First-principles data

Formula, Symmetry, System, Theory, Remark, Result
titanium(III) nitride (TiN), -, "Y substitutional on Ti, 1 out of 16", r2SCAN, doubtful, substitutional energy 1.31 eV
AlCu₃Ti₂, No. 194, "(101̄0) surface, 8.5 Å thick layer", HSE06, -, calculated Eg 0.00 eV